Calculated properties

[DFT (r2SCAN)] Sc2PtZn16 in R3m: reflection dip wavelength λ_dip = 500 nm, dip reflectivity R_dip = 52 %
[r2SCAN+rVV10] Ca4Ni3Bi8 in P-4m2: reflection dip wavelength λ_dip = 400 nm, dip reflectivity R_dip = 35 %